DFT results

[r²SCAN] HfMgAs [Fmmm, no. 69]: θD^el = 310.4 K